{"compound": "calcium nickel nitride (CaNiN)", "space_group": "P4/mmm, #123", "system": "+1.6% strain along [001], no Poisson relaxation", "method": "mTASK", "near-Fermi-level density of states (DOS, window half-width ≈ 0.2 eV) [states/eV per atom]": 0.465, "Fermi velocity averaged over the Fermi surface [10⁵ m/s]": 5.005}
{"compound": "silver aluminum gallium selenide (Ag₂AlGaSe₄)", "space_group": "I4̄, #82", "system": "(001)-plane biaxial strain: -0.8%", "method": "DFT-PBEsol", "calculated lowest direct band-gap energy E_dir [eV]": 0.662}
{"compound": "cadmium zinc telluride (Cd₃Zn₄Te₇)", "space_group": "Cm, #8", "method": "DFT-PBEsol", "calculated lowest direct band-gap energy E_dir [eV]": 0.891}
{"compound": "Hf-Au-Zn compound HfAu₅Zn₄", "space_group": "P4/mmm, #123", "method": "TM", "near-Fermi-level density of states (DOS, window half-width ≈ 0.2 eV) [states/eV per atom]": 0.389}